ωB97M-V//r²SCAN+rVV10 with a CCSD(T) cluster correction gives the etch step (*Si)SiH(OH)2 → *SiH + Si(OH)2(g) (Si(OH)2 leaving) on Si(111), with one H on each top Si atom (1.15 nm² cell) (remark: not checked against measurements) an energy change of the surface reaction up to the adsorbed products, without desorption of 1.42 eV. ωB97M-V//r²SCAN+rVV10 with a CCSD(T) cluster correction gives the reaction O-H* + IiPr → O* and (IiPr·H)* (IiPr = 1,3-diisopropylimidazol-2-ylidene) on methylated amorphous SiO2 (a model of SiOCH), with 2.8 Si-CH3 and 1.4 OH per nm² (1.45 nm² cell) (remark: not checked against measurements; one patch of a glass that a learned potential made; the slab may have a lower form) a reaction energy to the adsorbed products, relative to the separated reactants of -1.56 eV. rev-vdW-DF2//r²SCAN+rVV10 gives the reaction Ru(tmm)(CO)3 → Ru(tmm)(CO)2* + CO (Ru(tmm)(CO)3 = tricarbonyl(trimethylenemethane)ruthenium) at a full inhibitor layer of butanethiol (bound by BuSH + OH* → C4H9S* + H2O; 3.0 per nm²) on hydroxylated m-ZrO2(-111) with 4.5 × 10¹⁴ bridging OH/cm² (supercell area of 1.33 nm²) (remark: not checked against measurements) a reaction energy to the adsorbed products, relative to the separated reactants of 1.22 eV. RPBE//r²SCAN+rVV10 gives the etch step HBr(g) → Br (on 1 Al) + H (on 1 N) (HBr splitting its H-Br bond, starting over Al and N) on clean AlN(10-10) surface (in-plane cell area of 0.93 nm²) (remark: not checked against measurements) a ΔE_rxn from isolated reactants to product of -2.87 eV.